We ran r²SCAN+rVV10 on Rb3Ag2CaCl9 (space group No. 164) and found that its states at the Fermi level is 0.30 per eV per atom.
When Sr2Mg3Cu2 (space group C2/m) is calculated with r2SCAN, the states at the Fermi level is 0.49 per eV per atom.
When VCuSb (space group No. 129) is calculated with r2SCAN, the states at the Fermi level is 0.59 per eV per atom.
When Sr2Au7Bi (space group No. 115) is calculated with r2SCAN, the states at the Fermi level is 0.31 per eV per atom.